DFT results

Formula, Symmetry, Theory, Result
Ba3 Nb1 O6, "P1, triclinic", DFT (r2SCAN), volume 17.5 Å3/atom
La2 N8 Ti4 Zr1, "I4/mmm, tetragonal", DFT (r2SCAN), E_f -1.68 eV/atom